First-principles data

Task: estimate the r2SCAN result for an O atom (bonded to 1 In and 2 Ga; 3.44 Å from the defect) at an O vacancy holding one H (charge +1; as H on metal; the missing O was bonded to 3 In and 1 Zn; nearest metals Zn at 1.8 Å, In at 2.2 Å, In at 2.3 Å, In at 2.5 Å and Zn at 3.0 Å) in amorphous InGaZnO4 (a-InGaZnO4) (remark: not checked against measurements; a learned potential made the glass; without the cell's charged background, about 0.2 eV higher per unit of positive charge; with the core hole its sign may differ).
Answer: initial-state O 1s core-level binding energy shift relative to the O average in the defect-free film -0.24 eV and initial-state contribution to the O 1s binding energy shift, referenced to the same atom with no defect present 0.03 eV